1. Sr₂SnI₆ in No. 12, sheet, 1L nanosheet: optB86b-vdW (remark: doubtful: it includes the strain energy of another functional's geometry) formation energy from the elements -1.58 eV per atom
2. Pb2GeBr6 in P-31m, sheet, 1 layer: SG4 (remark: doubtful: it includes the strain energy of another functional's geometry) formation energy from the elements -0.84 eV per atom
3. Zr₂CrWTa₄C₈ in No. 2: DFT (PBEsol) (remark: doubtful: it relaxed to a cell whose proportions differ from the given one's by over 8%) formation energy from the elements -0.53 eV per atom
4. U₂RuC₂ in No. 139: PET-OMat-S (machine-learned potential) formation energy from the elements -0.33 eV per atom
5. MgLaNi2Ga2 in P-3m1: r2SCAN meta-GGA formation energy from the elements -0.49 eV per atom
6. Y2GeO5 in C2/c: DFT-LDA (remark: doubtful: it includes the strain energy of another functional's geometry) formation energy from the elements -3.27 eV per atom
7. HfTa₂Si₂ in No. 127: DFT (PBEsol) formation energy from the elements -0.71 eV per atom
8. Ca₄Mg₄Si₃Ge in No. 107: r2SCAN meta-GGA formation energy from the elements -0.52 eV per atom